First-principles data

compound, space group, method, volume [Å³ per atom]
Sc2Se2Te, Immm, HSE, 27
rhombohedral Cs2BrClF12, R-3, LDA, 15
trigonal Ga3Al2SbN3As3, P31m, GGA-PBEsol, 17
monoclinic aluminum niobate, C2/c, HSE, 9
orthorhombic HfRhSi, Pnma, PET-OMat-S (machine-learned potential), 16
trigonal NiCu2Zn3, P-3m1, r²SCAN, 12
orthorhombic InGa2P2As, Imm2, r2SCAN+SOC, 23
monoclinic K2Li4LuScSb4, C2/m, GGA-PBEsol, 26
tetragonal LaYCd6, P4/mmm, SevenNet-0 (machine-learned potential), 25
orthorhombic NbCoGe, Pnma, GGA-PBEsol, 14
tetragonal TaRuAu, I4mm, GGA-PBEsol, 16
Nb2W2O11, R-3m, r2SCAN+D3(BJ), 15
monoclinic SnGeB4O6F4, Cm, rev-vdW-DF2, 10
Ti4Cu5Ag7, P-43m, MACE-MPA-0 (machine-learned potential), 16
Bi4As4Se8Te3S, Pm, rev-vdW-DF2, 27
orthorhombic Cd4HgSSe4, Imm2, Stillinger-Weber (force field), 27